DFT results

WC gives tetragonal Ba$_3$O$_9$TaTi$_2$ (P4/mmm) (-2% biaxial strain parallel to (001)) a DOS within ~0.4 eV of E$_F$ of 0.180 states/eV per atom. HSE06@PBE predicts that MgHgI4 (P-4m2) (+1.5% biaxial strain in the (001) plane, other dimensions held) has a calculated band-gap energy of 2.67 eV. PBEsol gives cubic Ca$_3$Se$_4$Zn (Pm$\bar{3}$m) (remark: without LO-TO splitting) a highest phonon wavenumber at q = 0 (without LO–TO splitting) of 227 1/cm. PBE gives trigonal I$_2$KTl (P$\bar{3}$m1) a CBM effective mass of 0.38 m₀.